Simulation summary

H-saturated 4H-SiC(000-1) (one H on each topmost C) after 12.2 H/nm² of adsorption, removal of one surface atom as CH4(g), 0.98 nm² surface cell by RPBE//r2SCAN+rVV10 (remark: not checked against measurements; a rebuilt layer, which a real surface needn't reach; an upper bound; on the hexagonally stacked one of this polytype's two terraces) => removal energy (at the easiest site found, with any ligands taken from the surface) 2.46 eV
initially bare α-Al2O3(1-102), after replacing 8.2 O per nm² by 2 F each, removal of one surface atom as AlF3(g), 1.22 nm² cell by rev-vdW-DF2//r2SCAN+rVV10 (remark: not checked against measurements; a rebuilt layer, which a real surface needn't reach; an upper bound) => removal energy (at the easiest site found, with any ligands taken from the surface) 3.46 eV
I-covered Al(100) at a coverage of 3.1 I atoms/nm², starting from the clean surface, removal of one surface atom as AlI3(g), 1.27 nm² surface cell by r2SCAN+rVV10 (remark: not checked against measurements; a rebuilt layer, which a real surface needn't reach; an upper bound) => removal energy (at the easiest site found, with any ligands taken from the surface) 2.21 eV
(0001)-oriented GaN with NH2 (θ = 0.75) and NH3 (θ = 0.25) preadsorbed on separate top Ga atoms, plus HCl adsorbed at an areal density of 7.6 × 10¹⁴ cm⁻², removal of one surface atom as GaCl3(g), 1.05 nm² surface cell by HSE06//r2SCAN+rVV10 (remark: not checked against measurements; a rebuilt layer, which a real surface needn't reach; an upper bound; the polar slab has an unscreened field) => removal energy (at the easiest site found, with any ligands taken from the surface) 2.61 eV